Compound, Space group, Functional, Result
SrBe2SiO5, P31c, HSE06, calculated lowest direct bandgap 6.59 eV; calculated E_gap with SO coupling 6.51 eV
Al1 Ga1 Te2, R3m, HSE06+D3, magnetic moment per atom 0.00 μ_B/atom